First-principles data

## I41/amd TiO$_{2}$ (anatase) as a freestanding (101) slab 6 cation layers thick, 2×1 cell, bare, doped with 2 La for Ti and 1 O vacancy per 39 Å² cell, dopants in the middle layers
PBEsol on r²SCAN+rVV10 geometries results
remark: not checked against measurements
solution energy (taking up hexagonal La2O3 and giving off rutile TiO2): 0.538 eV per La
absolute change in vacuum-level offset upon doping: 0.49 eV